Computed values

Calculations on antifluorite rubidium monoxide(3 3 1) in Fm$\bar{3}$m with r2SCAN yield a surface energy γ of 0.25 J/m^2.
Calculations on tetragonal Si$_{2}$BP(2 1 3) in I$\bar{4}$2d with r2SCAN (remark: may be polar) yield a surface energy γ of 1.85 J/m^2.
With r2SCAN, we obtain for hexagonal Hf$_{3}$Nb$_{2}$Ga$_{3}$(10$\bar{1}$2) in P6$_{3}$/mcm a surface energy γ of 2.27 J/m^2.
Calculations on tetragonal Ti$_{2}$ZnIn(1 0 0) in P4/mmm with PBEsol yield a surface energy γ of 1.68 J/m^2.
Calculations on tetragonal Fe$_{13}$Rh$_{3}$(1 0 2) in P4/mmm with r2SCAN yield a surface energy γ of 2.55 J/m^2.
With r²SCAN+rVV10, we obtain for orthorhombic Tm$_{2}$NiSn$_{6}$(0 4 1) in Cmmm (NM calculation) a surface energy γ of 1.08 J/m^2.
With r2SCAN, we obtain for triclinic Ge$_{5}$Si$_{11}$(1 5 $\bar{1}$) in P1 (remark: may be polar) a surface energy γ of 1.58 J/m^2.
Calculations on monoclinic Sm$_{2}$RhGe$_{2}$(2 0 $\bar{1}$) in C2/m with r2SCAN yield a surface energy γ of 0.89 J/m^2.
Calculations on monoclinic SnI$_{2}$Br$_{2}$(2 0 1) in C2/c with r²SCAN+rVV10 yield a surface energy γ of 0.11 J/m^2.
With r2SCAN, we obtain for triclinic BaAlGe$_{5}$O$_{2}$N$_{7}$(0 1 0) in P1 a surface energy γ of 1.44 J/m^2.
With r²SCAN+rVV10, we obtain for monoclinic Tl$_{2}$Sn$_{2}$S$_{5}$(1 1 $\bar{1}$) in C2/c a surface energy γ of 0.34 J/m^2.
With r2SCAN, we obtain for orthorhombic LiNb$_{2}$O$_{5}$(0 2 1) in Cmcm a surface energy γ of 0.90 J/m^2.
With r2SCAN, we obtain for orthorhombic La$_{2}$Rh$_{5}$B$_{4}$(0 1 0) in Fmmm a surface energy γ of 1.59 J/m^2.
Calculations on monoclinic SiTeS(1 0 $\bar{1}$) in C2/m with r²SCAN+rVV10 yield a surface energy γ of 0.13 J/m^2.
With PBEsol, we obtain for the (0001) surface of Hf5AgSn3 in P63/mcm a surface energy γ of 1.67 J/m^2.
Calculations on the (11-20) surface of Cd5TeSe4 in P3m1 with r²SCAN+rVV10 yield a surface energy γ of 0.39 J/m^2.
With r2SCAN, we obtain for orthorhombic HfTiZnN(1 5 0) in Cmcm a surface energy γ of 1.59 J/m^2.
With r2SCAN, we obtain for tetragonal Mn$_{2}$Al(1 0 2) in I4/mmm a surface energy γ of 1.64 J/m^2.
Calculations on monoclinic GeI$_{2}$Br$_{2}$(2 1 0) in C2/c with r²SCAN+rVV10 yield a surface energy γ of 0.12 J/m^2.
Calculations on orthorhombic GdGaSn$_{2}$(0 1 0) in Cmcm with r2SCAN yield a surface energy γ of 0.58 J/m^2.
Calculations on tetragonal Ta$_{2}$Be(3 2 1) in I4/mcm with r2SCAN yield a surface energy γ of 3.09 J/m^2.
With r²SCAN+rVV10, we obtain for the (11-20) surface of ZnInSbTe in R3m a surface energy γ of 0.46 J/m^2.
Calculations on the (110) surface of NbTe4 in P4/mcc with r²SCAN+rVV10 yield a surface energy γ of 0.32 J/m^2.
Calculations on tetragonal Sc$_{4}$FeAl$_{3}$(1 0 3) in P4/mmm with r2SCAN yield a surface energy γ of 1.61 J/m^2.